First-principles data

hydroxylated α-cristobalite SiO2(101) (single silanols, 4.9 OH/nm²), band of the bend of OH bonded to Hf and Si (one mode per cell) at the reacting site after the step O-Hf(OMe)3* + H2O → O-Hf(OH)(OMe)2* + MeOH (earlier: Hf(OMe)4 monomer binds at O-H and loses OMe as MeOH), computational cell 1.6 nm² in area by r²SCAN+rVV10 (remark: such values missed their lab check in r2SCAN+rVV10; the product may have lower forms) → harmonic wavenumber 994 cm-1